{"formula": "monoclinic HfO2", "sg": "P21/c", "case": "S–In defect pair (SO–InHf), in its lowest form at each charge", "xc": "DFT-HSE06", "remark": "not checked against measurements", "lowest of the three principal elastic dipole components, charge +1, Fermi level pinned to the VBM (positive = lattice dilation) [eV]": 7.0, "intermediate principal value of the elastic dipole tensor (positive = expansive) for charge state +1, Fermi level at the VBM [eV]": 15.8, "maximum principal elastic dipole, charge +1, E_F − E_VBM = 0 (positive for expansion) [eV]": 20.2}
{"formula": "alpha-Al2O3", "sg": "R-3c", "case": "La–Ga defect pair (LaAl–GaAl), in its lowest form at each charge", "xc": "DFT-HSE06", "remark": "the supercell may bias an open shell's anisotropy; not checked against measurements", "lowest of the three principal elastic dipole components, charge +1, Fermi level pinned to the VBM (positive = lattice dilation) [eV]": 31.3, "intermediate principal value of the elastic dipole tensor (positive = expansive) for charge state +1, Fermi level at the VBM [eV]": 33.1, "maximum principal elastic dipole, charge +1, E_F − E_VBM = 0 (positive for expansion) [eV]": 39.3}
{"formula": "hexagonal GaN", "case": "vacancy–Sc defect pair (VN–ScGa), in its lowest form at each charge", "xc": "DD-r2SCAN", "remark": "not checked against measurements", "P_min (q = 0), lowest principal value of the elastic dipole tensor P_ij (P > 0 for expansion) [eV]": -1.7, "intermediate eigenvalue of the elastic dipole tensor in charge state 0 (positive for lattice expansion) [eV]": 2.6, "highest principal component of the elastic dipole tensor, P_max (charge state 0, positive for expansion of the host) [eV]": 8.4}
{"formula": "Si-I", "case": "Se–Au defect pair (SeSi–AuSi), in its lowest form at each charge", "xc": "DD-r2SCAN", "remark": "the spin is unsure", "lowest of the three principal elastic dipole components, charge +1, Fermi level pinned to the VBM (positive = lattice dilation) [eV]": 3.0, "intermediate principal value of the elastic dipole tensor (positive = expansive) for charge state +1, Fermi level at the VBM [eV]": 3.0, "maximum principal elastic dipole, charge +1, E_F − E_VBM = 0 (positive for expansion) [eV]": 10.5}
{"formula": "m-ZrO2", "case": "Ta–La defect pair (TaZr–LaZr), in its lowest form at each charge", "xc": "DFT-r2SCAN", "remark": "not checked against measurements", "P_min (q = 0), lowest principal value of the elastic dipole tensor P_ij (P > 0 for expansion) [eV]": 5.9, "intermediate eigenvalue of the elastic dipole tensor in charge state 0 (positive for lattice expansion) [eV]": 12.9, "highest principal component of the elastic dipole tensor, P_max (charge state 0, positive for expansion of the host) [eV]": 16.1}
{"formula": "quartz-type GeO2", "case": "P–N defect pair (PGe–NO), in its lowest form at each charge", "xc": "DFT-r2SCAN", "remark": "not checked against measurements", "P_min (q = 0), lowest principal value of the elastic dipole tensor P_ij (P > 0 for expansion) [eV]": -4.0, "intermediate eigenvalue of the elastic dipole tensor in charge state 0 (positive for lattice expansion) [eV]": -2.0, "highest principal component of the elastic dipole tensor, P_max (charge state 0, positive for expansion of the host) [eV]": -0.3}
{"formula": "4H-SiC", "sg": "P63mc", "case": "Ti–F defect pair (TiSi–FC), in its lowest form at each charge", "xc": "DFT-HSE06", "remark": "not checked against measurements", "lowest of the three principal elastic dipole components, charge +1, Fermi level pinned to the VBM (positive = lattice dilation) [eV]": 1.7, "intermediate principal value of the elastic dipole tensor (positive = expansive) for charge state +1, Fermi level at the VBM [eV]": 8.6, "maximum principal elastic dipole, charge +1, E_F − E_VBM = 0 (positive for expansion) [eV]": 21.1}
{"formula": "hexagonal La2O3", "sg": "P-3m1", "case": "Co in an interstitial position (Co_i), in the lowest form on its migration path", "xc": "DFT-HSE06", "remark": "the supercell may bias an open shell's anisotropy; not checked against measurements", "lowest of the three principal elastic dipole components, charge +1, Fermi level pinned to the VBM (positive = lattice dilation) [eV]": 0.0, "intermediate principal value of the elastic dipole tensor (positive = expansive) for charge state +1, Fermi level at the VBM [eV]": 0.0, "maximum principal elastic dipole, charge +1, E_F − E_VBM = 0 (positive for expansion) [eV]": 7.8}